Crystal & Space group & Case & Method & Result \\
\hline
bismuth scandium oxide BiScO2 & P-1 & no spin & r2SCAN+rVV10 & atomic volume 19.2 Å^3/atom \\
Bi2 Mn2 O3 S2 & I4/mmm & - & r2SCAN+rVV10 & formation energy -1.28 eV atom⁻¹ \\